Computed values

Compound; Space group; System; Theory; Remark; Result
WNiMg2O6; R3; -; r2SCAN+U; without LO-TO splitting; maximum zone-center phonon frequency (no LO-TO splitting) 816 cm-1
CaHBr (calcium hydride bromide); P4/nmm; p-type conduction; r2SCAN + SOC; -; maximum PF/τ at 300 K with a Seebeck coefficient of at least 100 μV/K in magnitude 5.9 ×10¹⁰ W/(m K² s)
Y15GdO24; C2; -; r2SCAN and HSE06; -; elastic constant C46 -0.1 GPa
RbC8 (rubidium graphite); Fddd; p-type conduction; r2SCAN + SOC; The undoped crystal's own electrons and holes change the coefficient by 10 μV/K or more up to 10²¹ per cm³ at 300 K, up to 10²¹ at 600 K and up to 10²¹ at 900 K, and the second set's often at heavier doping and lower temperature too. Those values, of which some even have their sign reversed, hang on the overlap, and on giving electrons and holes the same relaxation time. r2SCAN can close a real gap. HSE06 gives these bands no gap; "thermoelectric power (TEP) at 900 K with doping of 1e+18 per cubic centimetre -20 μV/K; thermoelectric power (TEP) at 900 K with doping of 1e+19 per cubic centimetre -20 μV/K; thermoelectric power (TEP) at 900 K with doping of 1e+20 per cubic centimetre -20 μV/K; thermoelectric power (TEP) at 900 K with doping of 1e+21 per cubic centimetre -23 μV/K"